Relaxed structures from a DFT study of these cases:
- S on Si's site with added H near the interface of SiO2 on Si0.75Ge0.25(001) strained to Si
- S on Si's site near the interface of SiO2 on Si0.75Ge0.25(001) strained to Si

They can include metastable forms and reference structures, such as a clean host or a free molecule. Learned potentials proposed many of the starting structures, and made any amorphous part.

A periodic cell (Ge20H7O69SSi112, net moment 1 μB), relaxed in r2SCAN:
209
Lattice="10.8886 0 0 0 10.8886 0 0.5327 0.1803 30.2467" pbc="T T T"
O 2.82 8.208 0.143
O 8.333 2.723 0.242
Si 4.407 4.127 0.636
Si 1.66 7.114 0.583
Si 3.941 9.33 0.622
Si 1.286 1.294 0.706
Si 9.148 9.115 0.741
Si 7.256 1.579 0.755
Si 9.447 3.794 0.831
Si 7.458 7.391 0.754
Si 2.815 5.429 1.838
Si 5.586 8.217 1.936
Si 2.833 0.053 1.963
Si 5.691 2.784 2.048
Si 8.329 5.54 1.963
Si 0.103 8.218 1.956
Si 8.298 10.864 2.087
Si 0.053 2.623 2.173
Si 4.221 1.419 3.317
Si 1.508 4.087 3.312
Si 4.209 6.789 3.251
Si 1.476 9.567 3.335
Si 7.007 4.165 3.391
Si 9.71 6.826 3.369
Si 6.858 9.567 3.4
Si 9.619 1.292 3.512
Si 2.878 8.187 4.646
Si 2.885 2.777 4.703
Ge 5.541 5.462 4.736
Si 8.306 8.208 4.703
Ge 5.516 0.04 4.781
Si 8.319 2.773 4.773
Ge 0.15 5.431 4.751
Ge 0.131 10.835 4.832
Ge 1.527 1.411 6.14
Ge 1.547 6.849 6.126
Ge 6.955 6.857 6.132
Si 4.163 9.516 6.129
Ge 6.937 1.429 6.17
Si 4.201 4.094 6.151
Si 9.672 4.082 6.166
Si 9.616 9.499 6.188
Si 0.135 2.75 7.54
Si 5.559 2.775 7.549
Si 8.314 5.45 7.51
Si 2.884 5.462 7.538
Si 5.556 8.211 7.512
Si 11.011 8.169 7.523
Si 2.853 10.889 7.52
Si 8.3 10.914 7.545
Si 4.193 1.394 8.865
Si 9.648 1.412 8.908
Si 1.523 4.08 8.885
Si 6.965 4.107 8.897
Si 9.659 6.805 8.876
Si 4.224 6.852 8.901
Si 1.485 9.532 8.874
Si 6.923 9.551 8.884
Si 8.321 8.201 10.21
Si 2.888 2.749 10.265
Si 8.31 2.785 10.306
Ge 11.032 5.43 10.261
Ge 5.593 5.458 10.292
Si 2.853 8.21 10.257
Ge 5.53 10.919 10.263
Ge 10.996 10.885 10.266
Si 9.649 9.481 11.633
Ge 1.541 1.365 11.667
Ge 6.9 1.425 11.692
Si 4.225 4.084 11.683
Si 9.697 4.106 11.721
Ge 1.498 6.845 11.673
Ge 6.994 6.885 11.697
Si 4.151 9.582 11.67
Si 11.048 2.704 13.042
Si 2.907 5.455 13.038
Si 10.817 8.011 13.013
Si 5.527 8.246 12.99
Si 8.248 10.829 12.952
Si 5.514 2.764 13.147
Si 8.257 5.394 13.075
Si 2.826 10.876 13.146
Si 1.351 9.355 14.246
Si 9.612 1.28 14.252
Si 1.609 4.016 14.365
Si 4.247 6.888 14.372
Si 6.851 9.569 14.379
Si 6.933 4.089 14.507
Si 4.166 1.407 14.56
S 9.314 6.522 14.88
Si 10.899 10.706 15.553
Si 8.373 2.632 15.705
Si 2.765 8.158 15.683
Ge 5.746 5.726 15.832
H 8.575 5.721 15.78
Ge 0.358 5.216 15.92
Si 8.09 8.303 15.869
Ge 5.575 10.919 15.905
Si 3.038 2.958 15.952
O 1.091 0.81 16.292
Si 10.085 3.509 17.043
Si 4.212 4.592 17.101
Si 3.927 9.616 17.07
Si 9.422 9.749 17.09
Si 7.306 1.146 17.159
Si 1.858 6.569 17.158
O 2.327 2.565 17.437
Si 0.836 1.908 17.454
Ge 6.85 7.17 17.543
O 3.084 5.629 17.712
O 8.395 10.909 17.665
H 3.015 10.556 17.778
H 9.67 3.887 18.407
O 5.032 3.953 18.353
O 9.997 8.947 18.401
O 6.823 1.996 18.467
O 1.107 7.201 18.454
Si 5.255 8.56 18.628
O 0.39 1.11 18.789
Si 6.333 3.393 19.118
O 7.552 4.474 19.149
O 9.578 6.411 19.169
Si 10.627 7.662 19.17
Si 7.999 6.029 19.385
O 5.888 9.842 19.461
O 4.65 7.555 19.781
Si 10.956 1.196 20.368
O 5.862 3.106 20.621
O 9.359 1.145 20.707
O 11.02 8.125 20.668
O 0.69 2.584 20.883
O 4.653 0.792 21.04
O 7.747 6.338 20.973
Si 5.633 10.402 20.966
O 0.726 10.752 21.027
O 3.272 2.983 21.236
Si 4.524 7.679 21.395
Si 4.724 2.35 21.478
O 7.052 10.874 21.55
O 1.586 4.961 21.636
Si 10.938 9.413 21.645
Si 8.604 0.245 21.838
Si 1.79 3.341 21.787
O 3.006 7.286 21.785
O 4.932 9.198 21.807
O 9.362 9.704 21.905
O 5.5 6.659 22.172
Si 7 6.117 22.404
Si 2.314 6.058 22.578
O 6.992 4.558 22.863
O 5.212 2.539 23.012
O 0.797 9.112 23.035
O 8.728 0.99 23.259
O 1.53 2.808 23.287
O 3.475 5.235 23.35
O 7.662 6.981 23.605
O 1.316 6.638 23.703
Si 6.213 3.513 23.839
H 1.981 3.216 24.034
Si 0.646 8.018 24.21
O 9.99 7.723 24.474
Si 8.095 1.218 24.721
O 7.216 2.576 24.688
O 5.356 4.384 24.902
Si 3.926 5.125 24.888
Si 8.551 7.218 24.938
O 7.193 10.808 25.132
O 2.761 4.205 25.548
O 4.04 6.588 25.553
O 1.32 8.564 25.554
O 9.332 1.438 25.739
O 8.688 5.811 25.745
O 7.948 8.373 25.908
O 5.433 8.847 25.939
H 2.788 10.574 26.027
Si 6.879 9.571 26.144
O 0.756 2.706 26.383
Si 4.542 7.677 26.645
Si 2.126 9.427 26.659
Si 2.033 3.58 26.848
Si 10.155 2.245 26.865
O 9.348 3.614 27.207
Si 8.958 5.193 27.219
O 3.25 8.416 27.287
O 3.107 2.629 27.587
O 6.924 10.207 27.639
O 5.273 4.176 27.652
O 5.408 6.854 27.75
O 1.628 4.807 27.808
O 1.097 9.977 27.782
O 10.176 6.04 27.905
O 5.371 1.47 27.965
O 10.349 1.206 28.099
O 7.599 5.363 28.069
Si 4.563 2.838 28.253
Si 6.015 5.464 28.329
Si 6.156 0.256 28.713
Si 0.575 5.556 28.774
Si 11.023 10.787 28.799
O 9.914 9.766 29.407
O 1.374 6.764 29.495
O 5.106 10.217 29.529
H 7.709 7.337 29.565
O 7.226 0.959 29.692
O 4.423 3.132 29.842
O 10.915 4.483 29.841
O 5.754 5.39 29.934
H 2.341 2.423 29.967
O 0.959 0.363 30.104

A periodic cell (Ge20H7O69SSi112, charge -1), relaxed in r2SCAN:
209
Lattice="10.8886 0 0 0 10.8886 0 0.5327 0.1803 30.2467" pbc="T T T"
O 2.822 8.201 0.131
O 8.34 2.715 0.236
Si 1.659 7.111 0.577
Si 3.94 9.325 0.616
Si 1.283 1.291 0.705
Si 4.406 4.125 0.651
Si 7.459 7.386 0.738
Si 9.148 9.11 0.731
Si 7.26 1.577 0.757
Si 9.45 3.788 0.829
Si 2.814 5.428 1.838
Si 8.329 5.536 1.946
Si 0.106 8.218 1.944
Si 5.591 8.212 1.924
Si 2.835 0.049 1.952
Si 5.699 2.782 2.049
Si 8.306 10.858 2.08
Si 0.06 2.624 2.171
Si 4.218 6.785 3.244
Si 4.229 1.411 3.303
Si 1.514 4.083 3.31
Si 9.713 6.819 3.344
Si 1.484 9.561 3.324
Si 7.02 4.163 3.384
Si 6.867 9.557 3.389
Si 9.63 1.284 3.505
Si 2.887 8.183 4.633
Si 2.899 2.768 4.691
Ge 0.148 5.433 4.728
Ge 5.555 5.457 4.727
Si 8.32 8.195 4.686
Ge 5.526 0.033 4.762
Si 8.332 2.768 4.762
Ge 0.146 10.829 4.824
Ge 1.552 1.398 6.13
Ge 6.948 1.418 6.149
Si 4.219 4.08 6.136
Si 9.687 4.08 6.148
Ge 1.548 6.843 6.1
Ge 6.978 6.845 6.124
Si 4.178 9.511 6.112
Si 9.633 9.482 6.171
Si 0.164 2.755 7.509
Si 5.573 2.755 7.537
Si 8.327 5.43 7.509
Si 2.883 5.452 7.496
Si 0.144 8.164 7.515
Si 5.578 8.209 7.487
Si 2.883 10.881 7.517
Si 8.316 10.9 7.513
Si 9.667 1.414 8.844
Si 4.223 6.842 8.834
Si 4.22 1.382 8.876
Si 1.563 4.061 8.868
Si 6.97 4.079 8.89
Si 9.68 6.797 8.859
Si 1.515 9.527 8.868
Si 6.937 9.555 8.863
Ge 5.538 5.432 10.222
Ge 11.053 5.396 10.227
Si 2.921 8.21 10.233
Si 8.312 8.18 10.174
Ge 11.039 10.94 10.212
Si 2.923 2.738 10.283
Si 8.334 2.729 10.274
Ge 5.564 10.915 10.283
Si 9.647 9.551 11.515
Ge 1.643 6.735 11.597
Ge 6.938 6.826 11.584
Ge 1.572 1.37 11.691
Ge 6.958 1.394 11.732
Si 9.742 4.017 11.657
Si 4.266 4.063 11.711
Si 4.214 9.552 11.7
Si 11.046 8.156 12.712
Si 8.371 5.457 12.877
Si 5.601 8.199 13.012
Si 8.299 10.777 13.012
Si 11.106 2.725 13.086
Si 2.936 5.385 13.111
Si 5.647 2.824 13.179
Si 2.881 10.875 13.152
S 9.433 7.152 13.705
Si 9.645 1.295 14.268
Si 1.393 9.357 14.303
Si 4.277 6.878 14.391
Si 1.553 4.081 14.514
Si 7.141 4.228 14.521
Si 6.963 9.443 14.466
Si 4.267 1.422 14.572
Si 10.869 10.691 15.592
Si 8.481 2.692 15.748
Si 2.761 8.093 15.725
Ge 10.985 5.447 15.821
Ge 5.8 5.742 15.863
Ge 5.653 10.889 15.907
Si 3.073 2.946 15.965
H 9.013 7.155 16.07
Si 8.074 8.287 16.211
O 1.095 0.764 16.323
Si 3.914 9.64 17.035
Si 10.229 3.567 17.063
Si 4.241 4.591 17.114
Si 1.782 6.439 17.146
Si 7.353 1.216 17.171
Si 9.403 9.814 17.232
O 2.402 2.49 17.445
Si 0.882 1.889 17.477
O 3.113 5.626 17.708
Ge 6.695 7.179 17.722
H 3.004 10.62 17.68
O 8.482 0.183 17.776
H 9.723 3.863 18.424
O 5.049 4.022 18.412
O 6.797 2.047 18.462
O 1.105 7.161 18.466
O 10.091 9.05 18.521
Si 5.101 8.578 18.693
O 0.484 1.086 18.837
Si 6.343 3.427 19.155
O 7.578 4.487 19.238
O 9.539 6.488 19.194
Si 10.658 7.678 19.194
Si 7.981 6.062 19.444
O 5.807 9.831 19.523
O 4.396 7.657 19.859
Si 10.988 1.17 20.393
O 9.385 1.108 20.713
O 5.867 3.087 20.653
O 11.072 8.092 20.715
O 0.681 2.567 20.943
O 7.77 6.365 21.047
Si 5.619 10.39 21.029
O 4.644 0.782 21.13
O 0.748 10.736 21.094
O 3.27 2.987 21.256
Si 4.721 2.352 21.508
Si 4.449 7.709 21.469
O 7.065 10.852 21.561
O 1.58 4.956 21.683
Si 10.959 9.383 21.679
Si 8.62 0.215 21.838
Si 1.79 3.333 21.818
O 4.947 9.195 21.915
O 9.377 9.675 21.927
O 2.956 7.331 21.958
O 5.452 6.629 22.131
Si 6.957 6.13 22.425
Si 2.28 6.043 22.654
O 6.979 4.57 22.888
O 5.191 2.559 23.05
O 0.792 9.076 23.09
O 8.735 0.972 23.26
O 1.556 2.802 23.327
O 3.462 5.217 23.393
O 7.546 6.998 23.667
O 1.26 6.574 23.789
Si 6.212 3.519 23.859
H 2.037 3.206 24.056
Si 0.594 7.974 24.247
O 9.923 7.704 24.448
Si 8.097 1.209 24.713
O 7.223 2.571 24.69
O 5.372 4.39 24.94
Si 3.936 5.115 24.921
Si 8.496 7.214 24.955
O 7.19 10.802 25.134
O 2.783 4.182 25.583
O 4.036 6.584 25.577
O 1.227 8.501 25.625
O 9.329 1.428 25.742
O 8.655 5.805 25.757
H 2.731 10.517 25.948
O 7.936 8.371 25.951
O 5.422 8.855 25.956
Si 6.871 9.576 26.154
O 0.748 2.703 26.396
Si 4.533 7.683 26.659
Si 2.088 9.402 26.653
Si 10.144 2.241 26.867
Si 2.025 3.571 26.866
O 9.333 3.609 27.208
Si 8.938 5.185 27.226
O 3.234 8.42 27.287
O 3.085 2.618 27.623
O 6.921 10.222 27.644
O 5.239 4.187 27.669
O 1.617 4.812 27.805
O 5.4 6.864 27.769
O 1.11 10.005 27.792
O 10.157 6.034 27.911
O 5.365 1.481 27.97
O 10.335 1.208 28.107
O 7.58 5.347 28.08
Si 4.547 2.84 28.272
Si 5.998 5.467 28.342
Si 6.149 0.265 28.717
Si 0.564 5.557 28.773
Si 11.015 10.792 28.804
O 9.91 9.757 29.393
O 1.364 6.766 29.489
H 7.711 7.34 29.547
O 5.098 10.219 29.521
O 7.219 0.962 29.696
O 10.917 4.475 29.836
O 4.42 3.128 29.861
O 5.746 5.393 29.946
H 2.332 2.408 29.952
O 0.933 0.365 30.121

A periodic cell (Ge20H7O69SSi112, net moment 1 μB), relaxed in r2SCAN:
209
Lattice="10.8886 0 0 0 10.8886 0 0.5327 0.1803 30.2467" pbc="T T T"
O 2.831 8.197 0.12
O 8.35 2.711 0.222
Si 4.412 4.125 0.633
Si 1.667 7.108 0.561
Si 3.947 9.322 0.6
Si 1.29 1.286 0.692
Si 7.267 1.575 0.739
Si 7.466 7.379 0.725
Si 9.153 9.104 0.716
Si 9.461 3.784 0.81
Si 2.821 5.426 1.824
Si 2.842 0.043 1.938
Si 8.339 5.528 1.931
Si 0.113 8.211 1.929
Si 5.598 8.207 1.907
Si 5.706 2.779 2.03
Si 8.311 10.854 2.063
Si 0.069 2.622 2.156
Si 4.225 6.78 3.227
Si 4.239 1.405 3.286
Si 1.523 4.078 3.295
Si 9.727 6.806 3.33
Si 1.49 9.555 3.308
Si 7.027 4.156 3.367
Si 6.875 9.551 3.372
Si 9.637 1.279 3.486
Si 2.894 8.177 4.616
Si 2.906 2.761 4.67
Si 8.339 2.76 4.745
Ge 0.161 5.419 4.723
Ge 5.56 5.45 4.707
Si 8.33 8.184 4.661
Ge 5.533 10.914 4.747
Ge 0.151 10.822 4.805
Ge 1.557 1.393 6.107
Ge 6.956 1.411 6.133
Si 4.224 4.074 6.115
Si 9.694 4.062 6.139
Ge 1.563 6.834 6.089
Ge 6.988 6.837 6.097
Si 4.183 9.504 6.096
Si 9.641 9.467 6.145
Si 0.168 2.729 7.503
Si 5.576 2.751 7.515
Si 2.901 5.444 7.488
Si 8.333 5.423 7.486
Si 0.151 8.154 7.494
Si 5.589 8.199 7.46
Si 2.883 10.878 7.495
Si 8.322 10.879 7.486
Si 9.681 1.357 8.834
Si 1.561 4.058 8.846
Si 4.262 6.827 8.824
Si 9.686 6.788 8.838
Si 1.526 9.513 8.846
Si 6.934 9.55 8.841
Si 4.218 1.38 8.852
Si 6.982 4.068 8.865
Si 8.313 8.177 10.146
Si 8.335 2.692 10.221
Ge 5.585 5.427 10.232
Ge 11.052 5.392 10.211
Si 2.949 8.206 10.194
Ge 11.046 10.884 10.231
Si 2.92 2.74 10.256
Ge 5.557 10.911 10.258
Ge 1.639 6.772 11.546
Si 9.614 9.512 11.544
Si 9.711 3.993 11.596
Ge 6.971 6.854 11.606
Ge 1.569 1.369 11.665
Ge 6.943 1.399 11.697
Si 4.259 4.071 11.684
Si 4.207 9.559 11.679
Si 11.024 8.11 12.742
Si 8.387 5.427 12.863
Si 11.073 2.714 13.04
Si 5.596 8.22 13.002
Si 8.275 10.797 12.994
Si 2.938 5.428 13.064
Si 2.871 10.884 13.135
Si 5.623 2.82 13.151
S 9.842 6.689 13.874
Si 9.634 1.294 14.253
Si 1.364 9.382 14.287
Si 1.591 4.043 14.422
Si 4.281 6.888 14.376
Si 7.097 4.235 14.48
Si 6.942 9.483 14.452
Si 4.253 1.432 14.56
Si 10.858 10.713 15.6
Si 8.426 2.695 15.692
Si 2.785 8.156 15.683
Ge 0.286 5.286 15.938
Ge 5.803 5.762 15.852
Ge 5.642 10.912 15.909
Si 3.075 2.97 15.966
H 9.069 7.32 15.977
Si 8.065 8.373 16.199
O 1.089 0.808 16.3
Si 3.918 9.669 17.047
Si 10.127 3.522 17.078
Si 4.233 4.636 17.11
Si 7.322 1.255 17.167
Si 1.829 6.584 17.156
Si 9.381 9.882 17.256
O 2.371 2.541 17.438
Si 0.87 1.905 17.476
O 3.102 5.688 17.685
Ge 6.718 7.203 17.692
H 2.993 10.645 17.677
O 8.48 0.266 17.789
O 6.752 2.107 18.427
H 9.648 3.883 18.427
O 5.014 4.083 18.426
O 1.089 7.262 18.442
O 10.043 9.098 18.541
Si 5.122 8.595 18.687
O 0.464 1.1 18.822
Si 6.316 3.478 19.154
O 7.56 4.528 19.21
O 9.547 6.515 19.174
Si 10.636 7.733 19.206
Si 7.985 6.094 19.44
O 5.819 9.855 19.502
O 4.432 7.656 19.84
Si 10.991 1.193 20.393
O 5.864 3.123 20.649
O 9.39 1.134 20.71
O 11.066 8.125 20.718
O 0.695 2.597 20.904
O 7.776 6.387 21.037
Si 5.628 10.413 21.015
O 4.659 0.808 21.104
O 0.758 10.761 21.084
O 3.274 3.003 21.25
Si 4.725 2.373 21.508
Si 4.462 7.722 21.458
O 7.076 10.866 21.54
O 1.588 4.98 21.659
Si 10.969 9.416 21.692
Si 8.624 0.244 21.841
Si 1.793 3.357 21.804
O 2.965 7.343 21.925
O 4.949 9.215 21.887
O 9.389 9.709 21.938
O 5.466 6.651 22.126
Si 6.968 6.145 22.426
Si 2.289 6.062 22.638
O 6.987 4.584 22.878
O 5.204 2.571 23.044
O 0.811 9.102 23.091
O 8.725 1.01 23.254
O 1.537 2.822 23.305
O 3.469 5.234 23.376
O 7.567 7.015 23.655
O 1.272 6.598 23.769
Si 6.219 3.537 23.859
H 2.009 3.216 24.046
Si 0.61 7.993 24.246
O 9.939 7.723 24.44
Si 8.093 1.225 24.716
O 7.223 2.591 24.698
O 5.373 4.414 24.928
Si 3.931 5.127 24.91
Si 8.514 7.229 24.95
O 7.186 10.813 25.118
O 2.781 4.182 25.558
O 4.021 6.593 25.571
O 1.247 8.511 25.621
O 9.327 1.43 25.741
O 8.669 5.818 25.748
O 7.948 8.387 25.938
O 5.43 8.852 25.933
H 2.742 10.535 25.948
Si 6.873 9.583 26.138
O 0.752 2.7 26.379
Si 4.538 7.689 26.648
Si 2.103 9.417 26.652
Si 2.027 3.572 26.846
Si 10.15 2.244 26.861
O 9.344 3.616 27.198
Si 8.945 5.192 27.216
O 3.25 8.436 27.286
O 3.088 2.623 27.607
O 6.92 10.226 27.628
O 5.24 4.19 27.655
O 1.617 4.816 27.781
O 5.408 6.867 27.753
O 1.119 10.013 27.79
O 10.159 6.041 27.909
O 5.366 1.484 27.958
O 10.342 1.214 28.103
O 7.584 5.347 28.067
Si 4.548 2.844 28.257
Si 6.002 5.47 28.326
Si 6.151 0.268 28.702
Si 0.571 5.557 28.758
Si 11.017 10.794 28.797
O 9.913 9.754 29.381
O 1.375 6.763 29.476
H 7.718 7.328 29.537
O 5.104 10.221 29.511
O 7.224 0.962 29.681
O 4.42 3.129 29.847
O 10.932 4.473 29.825
H 2.339 2.394 29.933
O 5.75 5.395 29.932
O 0.926 0.359 30.124

A periodic cell (Ge20H7O69SSi112, charge -1), relaxed in r2SCAN:
209
Lattice="10.8886 0 0 0 10.8886 0 0.5327 0.1803 30.2467" pbc="T T T"
O 2.818 8.208 0.136
O 8.332 2.721 0.237
Si 4.406 4.128 0.641
Si 1.658 7.114 0.584
Si 3.938 9.33 0.623
Si 1.285 1.296 0.708
Si 9.147 9.117 0.741
Si 7.254 1.579 0.757
Si 9.444 3.793 0.832
Si 7.457 7.393 0.753
Si 2.814 5.43 1.839
Si 5.585 8.219 1.936
Si 2.832 0.054 1.962
Si 5.691 2.785 2.05
Si 8.328 5.54 1.961
Si 0.103 8.22 1.954
Si 8.297 10.865 2.087
Si 0.051 2.623 2.173
Si 4.221 1.42 3.317
Si 1.507 4.087 3.313
Si 4.209 6.79 3.252
Si 1.476 9.567 3.336
Si 7.008 4.167 3.393
Si 9.709 6.827 3.365
Si 6.858 9.568 3.401
Si 9.618 1.292 3.515
Si 2.877 8.187 4.648
Si 2.885 2.777 4.705
Ge 0.148 5.434 4.748
Ge 5.542 5.463 4.738
Si 8.307 8.207 4.702
Ge 5.516 0.043 4.781
Si 8.319 2.774 4.776
Ge 0.132 10.835 4.835
Ge 1.528 1.412 6.143
Ge 1.545 6.848 6.126
Ge 6.959 6.857 6.134
Si 4.164 9.518 6.13
Ge 6.937 1.43 6.173
Si 4.202 4.094 6.153
Si 9.672 4.085 6.165
Si 9.616 9.495 6.189
Si 0.135 2.754 7.539
Si 8.316 5.45 7.515
Si 2.884 5.462 7.538
Si 5.558 8.213 7.511
Si 11.011 8.168 7.527
Si 2.855 10.889 7.523
Si 8.302 10.911 7.543
Si 5.561 2.778 7.555
Si 4.196 1.394 8.871
Si 9.646 1.414 8.899
Si 1.524 4.08 8.887
Si 6.966 4.109 8.905
Si 9.661 6.805 8.882
Si 4.225 6.853 8.895
Si 1.487 9.532 8.876
Si 6.926 9.55 8.886
Si 8.321 8.202 10.214
Si 2.89 2.749 10.271
Si 8.318 2.782 10.306
Ge 11.035 5.427 10.266
Ge 5.594 5.47 10.294
Si 2.86 8.209 10.255
Ge 5.534 10.919 10.269
Ge 10.993 10.891 10.258
Si 9.661 9.482 11.627
Ge 1.542 1.362 11.669
Ge 6.907 1.426 11.7
Si 4.232 4.085 11.684
Si 9.69 4.103 11.718
Ge 1.503 6.853 11.668
Ge 7.002 6.877 11.702
Si 4.153 9.582 11.675
Si 11.053 2.711 13.04
Si 2.907 5.452 13.036
Si 10.815 8.007 12.992
Si 5.538 8.252 12.992
Si 8.254 10.822 12.957
Si 8.273 5.395 13.06
Si 5.518 2.768 13.155
Si 2.827 10.874 13.153
Si 1.346 9.348 14.234
Si 9.618 1.28 14.253
Si 1.616 4.014 14.372
Si 4.249 6.891 14.366
Si 6.846 9.579 14.394
Si 6.951 4.096 14.491
Si 4.161 1.423 14.567
S 9.326 6.544 14.889
Si 10.887 10.686 15.552
Si 8.38 2.639 15.707
Si 2.75 8.144 15.678
Ge 5.748 5.718 15.821
H 8.591 5.748 15.784
Si 3.037 2.965 15.947
Ge 0.353 5.207 15.906
Si 8.064 8.331 15.883
Ge 5.569 10.926 15.904
O 1.091 0.774 16.299
Si 10.11 3.494 17.042
Si 4.209 4.601 17.096
Si 1.847 6.534 17.145
Si 3.918 9.609 17.058
Si 9.387 9.759 17.093
Si 7.309 1.155 17.158
Si 0.843 1.886 17.447
O 2.337 2.538 17.429
Ge 6.831 7.176 17.535
O 3.106 5.65 17.73
O 8.42 10.958 17.703
H 3.006 10.538 17.779
H 9.689 3.864 18.409
O 5.028 3.964 18.355
O 1.097 7.193 18.438
O 9.986 8.958 18.406
O 6.811 2.003 18.467
Si 5.236 8.545 18.62
O 0.431 1.098 18.805
Si 6.33 3.402 19.11
Si 10.622 7.664 19.148
O 7.552 4.477 19.156
O 9.57 6.416 19.171
Si 7.988 6.04 19.367
O 5.876 9.827 19.463
O 4.623 7.561 19.796
Si 10.963 1.189 20.368
O 5.859 3.115 20.619
O 9.364 1.135 20.701
O 11.026 8.121 20.654
O 0.678 2.579 20.906
O 4.654 0.793 21.039
O 7.732 6.349 20.964
Si 5.63 10.398 20.958
O 0.726 10.751 21.049
O 3.267 2.978 21.24
Si 4.516 7.688 21.404
Si 4.726 2.352 21.469
O 7.05 10.87 21.544
O 1.587 4.959 21.643
Si 10.935 9.401 21.634
Si 8.603 0.233 21.824
Si 1.787 3.337 21.791
O 3.001 7.295 21.815
O 4.928 9.206 21.821
O 9.358 9.691 21.899
O 5.493 6.668 22.188
Si 6.997 6.126 22.393
Si 2.312 6.055 22.586
O 6.992 4.567 22.861
O 5.211 2.543 23.008
O 0.787 9.093 23.03
O 8.729 0.977 23.25
O 1.537 2.814 23.3
O 3.474 5.229 23.354
O 7.669 6.984 23.599
O 1.311 6.622 23.718
Si 6.215 3.516 23.828
H 2.001 3.225 24.036
Si 0.645 8.008 24.211
O 9.993 7.718 24.5
Si 8.098 1.216 24.707
O 7.221 2.577 24.674
O 5.362 4.382 24.902
Si 3.933 5.123 24.889
Si 8.546 7.216 24.937
O 7.192 10.811 25.132
O 1.331 8.566 25.546
O 2.771 4.204 25.556
O 4.045 6.586 25.554
O 9.335 1.44 25.726
O 8.673 5.809 25.747
O 7.939 8.373 25.907
O 5.428 8.852 25.94
H 2.797 10.572 26.033
Si 6.877 9.574 26.142
O 0.758 2.707 26.382
Si 4.544 7.677 26.645
Si 2.129 9.426 26.658
Si 10.155 2.243 26.857
Si 2.034 3.58 26.85
O 9.346 3.612 27.2
Si 8.954 5.19 27.218
O 3.25 8.412 27.288
O 3.105 2.627 27.591
O 6.922 10.209 27.638
O 5.269 4.178 27.651
O 5.415 6.855 27.747
O 1.627 4.808 27.807
O 1.094 9.975 27.775
O 10.175 6.038 27.898
O 5.37 1.471 27.963
O 10.347 1.201 28.088
O 7.598 5.354 28.075
Si 4.562 2.839 28.256
Si 6.014 5.463 28.332
Si 6.154 0.257 28.715
Si 0.572 5.556 28.774
Si 11.023 10.786 28.795
O 9.914 9.767 29.403
O 1.37 6.764 29.493
O 5.102 10.217 29.525
H 7.707 7.343 29.563
O 7.224 0.96 29.69
O 4.425 3.134 29.843
O 10.908 4.48 29.834
O 5.75 5.392 29.933
H 2.34 2.427 29.97
O 0.963 0.368 30.093
